First-principles data

1. LaMo2SbO9 (space group C2/c, No. 15), substitutional K impurity at the La site: the study of a defect (r²SCAN, against HSE06's band edges, with one trapped carrier's self-interaction removed) formation energy of the defect with the Fermi level at mid-gap, under growth conditions that favour it 2.10 eV
2. ZnMnF6 (space group R-3), neutral Mn vacancy: r²SCAN+U change in net magnetic moment per vacancy -5 μB
3. Ca3Au2Bi2(114) surface (space group Immm, No. 71): r2SCAN E_surf 0.49 J m-2
4. Ni2TaGa (space group Fm-3m), (110) surface: RPBE (remark: on (110), with the saddle 0.26 eV below the gas) RPBE energy barrier for dissociative chemisorption of NH3(g) 0.00 eV
5. BaTm2O4 (space group Cmcm): the study of doping limits (r²SCAN, against HSE06's band edges) n-type dopability limit below the conduction-band minimum (CBM) -0.40 eV, VBM-referenced Fermi energy at the hole-doping limit 0.65 eV
6. ZrNb3C4 (space group R-3m, No. 166): r²SCAN+rVV10, at 300 K with vibrations mean atomic volume at T = 300 K (r²SCAN, lattice vibrations included) 11.71 Å³ per atom
7. K3SiTe3 (space group C2/m, No. 12): r2SCAN density 3.32 g/cm³, decomposition energy (negative if stable) -83 meV/atom, atomization energy per atom 2.99 eV/atom [experiment: density = 3.36 g/cm³ (monoclinic, directly measured)]
8. BeCdSn2P4 (space group I-4, No. 82): r2SCAN atomic volume 22.6 Å³ per atom
9. pyrochlore yttrium pyrogermanate (space group Fd-3m, No. 227): G₀W₀@r²SCAN calculated difference between the direct and fundamental G0W0 band gaps without excitonic effects 0.17 eV
10. ScTeSe (space group P-1, No. 2): HSE06 calculated minimum direct band gap 0.58 eV
11. La2FeCrO6 (space group P2_1/c, No. 14): r²SCAN+U calculated minimum direct band gap 2.40 eV, calculated band gap including spin-orbit coupling 2.36 eV
12. HfTeSe4 (space group P2/m, No. 10): r²SCAN+D4 layer exfoliation energy 14.2 meV/Å²
13. CdBiSb (space group P1): r²SCAN+rVV10 density 8.46 g/cm³, decomposition energy (negative if stable) 116 meV/atom, atomization energy per atom 2.14 eV/atom, density of states at the Fermi level 0.38 per eV per atom
14. SrSb2O4 (space group C2/m), carriers: electrons: HSE06 minimum direct CB1–CB2 splitting near the CBM (HSE06, up to 5 eV) 0.04 eV
15. Ca3Ni4Cr(SO4)8 (space group P-1, No. 2): r²SCAN+U compression modulus 71 GPa
16. DyZrSb (space group I4/mmm, No. 139): r2SCAN density 8.24 g/cm³, decomposition energy (negative if stable) -10 meV/atom, density of states at the Fermi level 0.91 per eV per atom